DFT results

cubic GaP, Si(Ga)–v(Ga) center, Cs-symmetric defect, net charge 0 by r2SCAN (remark: the ground state's spin is unsure) → mean Si–P distance over 4 neighbors of the defect Si atom in a 64-site cell with one k-point 2.286 Å, total spin magnetic moment 2 Bohr magnetons